DFT results

* AgCd$_{2}$GaTe$_{4}$ in I-42m: DFT-PBEsol Debye temperature Θ$_{D}$ from the average sound velocity 172.1 K
* Mo$_{3}$As in Pm-3n: HISS mean atomic volume 14.6 A^3/atom
* MgZrN$_{2}$ in R-3m: DFT-HSE06 computed lowest direct bandgap 3.143 eV
* LaHBr$_{2}$ in R3m: r2SCAN+D3(BJ) mean atomic volume 25.6 A^3/atom
* NbRuSi in P-6m2, ε$_{biax}$ = +1% in the (10-10) plane: DFT-PBEsol lowest zone-center optical phonon frequency (negative if imaginary) 128.9 cm-1
* CaYSeS in R3m: DFT-PBEsol E$_{f}$ -2.06 eV per atom
* HfPtPd$_{2}$ in P4/mmm: DFT (LDA) average DOS within approximately ±0.2 eV of the Fermi level 0.183 states/eV per atom, mean carrier speed at the Fermi energy 3.471 10⁵ m/s
* Rb$_{2}$CaCd$_{2}$O$_{4}$ in C2/m: DFT-PBEsol lowest zone-center optical phonon frequency (negative if imaginary) 67.74 cm-1, one-third of the trace of the high-frequency dielectric tensor 3.972, static refractive index n(0) averaged over directions 1.993